Al3 Ga3 Ir2 Rh4 (Pmmm) (uniaxial [100] strain of +1.6%) was studied in HSE06, where its calculated energy gap equals 0.00 eV.

Within PET-OMat-S (machine-learned potential), Al3 Co2 Nb3 (P$\bar{6}$2m) is found to have a volume of 15.6 A^3/atom.

K2 N2 Ti1 (P$\bar{3}$m1) was studied in HISS (remark: without LO-TO splitting), where its highest phonon wavenumber at q = 0 (without LO–TO splitting) equals 601 cm^-1.

MnFePt2Ni4 (Pmm2) was studied in optPBE-vdW (remark: doubtful: it includes the strain energy of another functional's geometry), where its heat of formation equals -0.16 eV atom⁻¹.

Ba2CaB6O12 (R-3) was studied in mBEEF, where its hole eff. mass (directional harmonic avg.) equals 2.889 m_0 and its median energy of optical excitations equals 12.33 eV.

Fe2 Si1 Sn1 (P4/mmm) was studied in MS-B86bl, where its volume equals 12.5 A^3/atom.

ErAuCu4 (F-43m) was studied in HSE06, where its net magnetic moment μ equals 0.55 μ_B/atom.

Hf1 In3 Rh8 (P3m1) was studied in HSE06, where its heat of formation equals -0.38 eV atom⁻¹.

Within TPSSh, Zn6Se4TeS (C222) is found to have a calculated energy gap of 2.08 eV.

Fe1 Pu2 (P$\bar{6}$2m) was studied in rVV10 (remark: doubtful: it includes the strain energy of another functional's geometry), where its heat of formation equals 0.04 eV atom⁻¹.

Within r²SCAN, Ag2 Cd1 Ga2 S8 Zn3 (P1) (uniaxial [010] strain of +3%) is found to have a lattice constant a of 6.381 Å, a cell length b of 6.881 Å, a cell parameter along the c axis of 7.810 Å, a calculated density of 4.455 g/cm^3, an avg. NN distance r$_{NN}$ of 2.343 Å and a min. Cd–1NN distance of 2.521 Å.

Within PET-OMAD-S (machine-learned potential), In1 Si1 Ti2 (P4/mmm) is found to have an elastic tensor component C$_{44}$ of 73.17 GPa, a Poisson's ratio (Hill) of 0.323, an aggregate compressional wave velocity V$_{P}$ of 5.419 km/s, a transverse elastic wave velocity in the polycrystal of 2.769 km/s and a Debye temperature from elastic constants of 364.9 K.